First-principles data

CoAg (No. 166), (11-20) surface plane, 9.5 Å thin film by DFT (PBE) -> surface energy σ 1.01 J/m^2
PtNiAl3 (P3m1), (11-20) surface, 6.2 Å film by DFT-LDA (remark: doubtful: it includes the strain energy of another functional's geometry) -> surface energy σ 1.77 J/m^2
RuCoAl4 (No. 166), (11-20) surface plane, 6.1 Å thin film by PET-OMat-S (machine-learned potential) -> surface energy σ 1.42 J/m^2
delafossite copper indium oxide, (11-20) surface plane, 8.4 Å thin film by vdW-DF-cx (remark: doubtful: it includes the strain energy of another functional's geometry) -> surface energy σ 1.20 J/m^2
TaW2 (No. 69), (001) surface plane, 6.7 Å thin film by DFT (PBE) -> surface energy σ 3.50 J/m^2
beta-NaFeO2-type magnesium silicon nitride, (010) surface plane, 6.5 Å thin film by DFT-LDA (remark: doubtful: it includes the strain energy of another functional's geometry) -> surface energy σ 2.32 J/m^2
InAlN2 (No. 156), (11-20) surface plane, 5.0 Å thin film by PBEsol+D3 (remark: doubtful: it includes the strain energy of another functional's geometry) -> surface energy σ 1.93 J/m^2
GeSiO4 (Cmmm), (100) surface, 6.1 Å film by DFT-LDA (remark: doubtful: it includes the strain energy of another functional's geometry) -> surface energy σ 1.29 J/m^2
PbCdS2 (No. 31), (100) surface plane, 3.9 Å thin film by DFT-LDA (remark: doubtful: it includes the strain energy of another functional's geometry) -> surface energy σ 0.35 J/m^2
rock salt lithium iodide, (001) surface plane, 5.9 Å thin film by DFT (PBEsol) -> surface energy σ 0.10 J/m^2
hexagonal iron monotelluride (No. 194), (11-20) surface plane, 8.0 Å thin film by r2SCAN meta-GGA (remark: doubtful: it includes the strain energy of another functional's geometry) -> surface energy σ 0.69 J/m^2
HfTiSi2 (Pmn21), (100) surface, 7.4 Å film by vdW-DF-cx (remark: doubtful: it includes the strain energy of another functional's geometry) -> surface energy σ 2.28 J/m^2
α-LiAlO2 (R-3m), (11-20) surface, 4.2 Å film by DFT (PBEsol) (remark: doubtful: it includes the strain energy of another functional's geometry) -> surface energy σ 2.32 J/m^2
hcp copper, (0001) surface plane, 8.2 Å thin film by r2SCAN meta-GGA (remark: doubtful: it includes the strain energy of another functional's geometry) -> surface energy σ 1.52 J/m^2 [measured: Cu (Fm-3m): mean surface energy = 1.725 J/m²]
GaAl2Sb3 (No. 44), (010) surface plane, 19.6 Å thin film by SevenNet-0+D3(BJ) (machine-learned potential) -> surface energy σ 0.69 J/m^2
PtPdNi2 (No. 47), (110) surface plane, 6.5 Å thin film by DFT (PBE) -> surface energy σ 1.62 J/m^2